When a lanthanum substitutional on hafnium adjacent to a tantalum substitutional on hafnium in hafnia (space group #29) (+1 charge state, S = 1/2, symmetry close to C1) is calculated with DD-PBE0 on HSE06 geometries (remark: a lower, rearranged state exists; the electron may be partly the host's own), the sum of Hf atomic spin populations is -0.02 electrons, the sum of La atomic spin populations is 0.03 electrons, the sum of O atomic spin populations is 0.99 electrons and the sum of Ta atomic spin populations is 0.00 electrons.

We ran PBEsol on HSE06 geometries on a manganese substitutional on hafnium in zircon-type hafnium orthosilicate (net charge +1, S = 2 spin state, roughly Cs-symmetric) (remark: the ground state is unsure) and found that its sum of Hf atomic spin populations is -0.01 electrons, its sum of Mn atomic spin populations is 2.81 electrons, its sum of O atomic spin populations is 1.18 electrons and its sum of Si atomic spin populations is 0.01 electrons.